| compound | symmetry | case | theory | remark | result |
|---|---|---|---|---|---|
| InAl₃AsSb₃ | No. 8 | (010) face, d_slab = 6.5 Å | optPBE-vdW | doubtful: it includes the strain energy of another functional's geometry | surface energy 0.61 J/m2 |
| In6AlP5Sb2 | P1 | neutral In vacancy (site 1 of 6), 28-atom cell | r2SCAN meta-GGA | - | calculated gap between filled and empty levels 0.000 eV |
| BeSiP₂ | No. 31 | - | rSCAN | - | formation energy -0.39 eV/atom |
| K₂TlSbCl₆ | No. 146 | neutral chlorine interstitial, pure-element reservoirs, 30-atom supercell | PBEsol+D3(BJ) | doubtful: it includes the strain energy of another functional's geometry | formation energy -0.34 eV |
| ScGeO | No. 129 | (100) face, d_slab = 5.5 Å | vdW-DF-C09 | - | calculated band gap 0.00 eV |
| Sb₂H₈IBr | No. 99 | - | rev-vdW-DF2 | - | volume 16.2 Å³/atom |
| TaNb₃P₄ | No. 8 | tungsten incorporated on the tantalum sublattice (site 2 of 2), substitution level 1/4 | DFT (PBEsol) | - | substitution energy 0.99 eV |
| TaWS₂Se₂ | No. 160 | arsenic incorporated on the sulfur sublattice (next to 3 W), 5.56% As doping | r2SCAN+D3(BJ) | doubtful: the cells may differ in a second way, such as a distortion that only some of them made, so their differences needn't come from the stated change | density of states within about 0.4 eV of the Fermi level 0.366 states/eV per atom |
| Y₄HfRh₅ | No. 123 | (110) face, d_slab = 9.4 Å | HSE06 hybrid DFT | - | density of states within about 0.2 eV of the Fermi level 0.549 states/eV per atom |
| Ti₃ZnAl₂ | No. 123 | lead incorporated on the aluminum sublattice, substitution level 1/18 | r2SCAN-L | - | density of states within about 0.4 eV of the Fermi level 0.887 states/eV per atom |
| Sc₂IrPt | No. 123 | (110) face, d_slab = 6.8 Å | DFT-LDA | doubtful: it includes the strain energy of another functional's geometry | surface energy 1.90 J/m2 |
| TiCo₂Pt | No. 131 | neutral hydrogen at an interstitial site, simulation box of 32 atoms | r2SCAN meta-GGA | doubtful | density of states within about 0.4 eV of the Fermi level 0.484 states/eV per atom; spin polarisation near the Fermi level -73.53 %; net spin moment of the cell 13.62 μB; largest spin moment on one atom 1.401 μB |
| NbRhPtCu | No. 119 | (100) face, d_slab = 3.9 Å | DFT (PBEsol) | - | density of states within about 0.2 eV of the Fermi level 0.625 states/eV per atom |
| InAl₅P₄Sb₂ | No. 156 | - | DFT (PBEsol) | - | density of states within about 0.4 eV of the Fermi level 0.122 states/eV per atom |
| K₂TiNbO₆ | No. 99 | - | r2SCAN+D3(BJ)-ATM | - | density of states within about 0.4 eV of the Fermi level 0.345 states/eV per atom; spin polarisation near the Fermi level -64.15 %; largest spin moment on one atom 0.344 μB |
| Al₅P₂Sb₃ | No. 119 | - | r2SCAN meta-GGA | - | calculated widest gap near the Fermi level 1.035 eV; calculated gap between filled and empty levels 1.035 eV |
| SrV₂O₆ (strontium metavanadate) | No. 12 | (110) face, d_slab = 13.4 Å | WC | - | ionization energy 6.59 eV |
| EuCdPb | P63mc | (11-20) surface, 5.0 Å film | DFT (PBEsol) | - | mean distance to the nearest neighbour 3.029 Å; distance between the film's outermost nuclei 2.690 Å; shortest distance between two atoms 3.001 Å |
| GaB₄P₅ | No. 160 | - | optB86b-vdW | - | density of states within about 0.4 eV of the Fermi level 0.089 states/eV per atom |
| Sc₄ZrAg | No. 123 | (101) face, d_slab = 9.3 Å | HSEsol | - | work function 3.25 eV |
| Mg₄LaY | No. 216 | silver incorporated on the magnesium sublattice, substitution level 1/32 | DFT (PBEsol) | - | substitution energy -0.38 eV |
| BeCdO2 | I-42d | (110) surface, 4.9 Å film | r2SCAN+rVV10 | - | electron affinity 3.63 eV |
| YHf₅In₈ | No. 127 | pair in the far arrangement | r2SCAN meta-GGA | doubtful: the result may have an error that comes from the set-up or the analysis | interaction energy of the pair (negative for attraction) 0.008 eV |
| Zr2InN | P63/mmc | Bi substituting for In, 1 in 8 | r2SCAN meta-GGA | - | density of states within about 0.4 eV of the Fermi level 0.406 states/eV per atom |